First-principles data

Formula  Symmetry  Case  Functional  Remark  Result
Hf3Te2  I4/mmm  sheet, 1 layer  r2SCAN+rVV10  -  formation energy -0.6 eV per atom
As2 Mo1 Ta1  P$\bar{3}$m1, no. 164  -  DFT-PBEsol  -  lowest optical phonon at the zone centre (negative if imaginary) 153.8 cm⁻¹
Ag2 Cl6 Rh1  R$\bar{3}$, no. 148  neutral Ag vacancy (VAg), 36-atom supercell, referenced to the pure elements  MACE-MPA-0 (machine-learned potential)  doubtful: it includes the strain energy of another functional's geometry  formation energy 1.2 eV
ordered Mg$_{0.5}$Cd$_{0.25}$Zn$_{0.25}$O  P4/mmm, no. 123  neutral Mg vacancy (VMg) (site 2 of 2), 32-atom simulation cell  DFT (r2SCAN)  -  mean outward shift of the defect site's first shell of neighbours 0.181 Å; largest shift of a host atom 0.316 Å
Ag1 C2 Nb4 Sn1 (11$\bar{2}$0) surface  P$\bar{6}$m2, no. 187  7.9 Å thin film  TM  doubtful: it includes the strain energy of another functional's geometry  surface energy 2.5 J/m²
Y3Ni2Si2  Immm  (010) surface, 8.1 Å film  optPBE-vdW  -  theoretical band gap 0.0 eV
Ca2 N3 V1  Cmc2$_{1}$, no. 36  neutral N vacancy (Vac$_{\mathrm{N}}$) (5-fold site), 36-atom simulation cell  DFT (r2SCAN)  -  net spin moment of the cell 1 μB; largest spin moment on one atom 0.557 μB
double perovskite Ba$_{2}$ScSbO$_{6}$  -  Sn substitutional on Sb (SnSb), 1 out of 4  HLE16  doubtful  net spin moment of the cell 0.293 μB; largest spin moment on one atom 0.034 μB